{"compound": "cubic indium sesquioxide", "system": "point defect V_In, charge +2, spin 3/2, on the In site with 6 O at a mean 2.19 Å, about C2 symmetry, nucleus: In with 6 O at 2.12 to 2.47 Å, 4.16 Å from the atom with the most spin, mean of 2 alike", "method": "PBEsol on HSE06 geometries", "remark": "a lower, rearranged state exists; the state is in doubt; the ground state is unsure; not a gapped ground state in this method", "NQCC of ¹¹⁵In [MHz]": 201, "Voronoi spin population of the atom [electrons]": 0.000}
{"compound": "monoclinic IGZO", "space_group": "P2/m", "system": "V_In–V_O pair, Ga and Zn ordered in rows, charge 0, spin 1/2, on the In site with 6 O at a mean 2.19 Å and the O site with 3 In and 1 Zn at a mean 2.12 Å, about Cs symmetry, nucleus: In with 6 O at 2.09 to 2.26 Å, 2.22 Å from the atom with the most spin, mean of 2 alike", "method": "PBEsol on HSE06 geometries", "NQCC of ¹¹⁵In [MHz]": 136, "Voronoi spin population of the atom [electrons]": -0.004}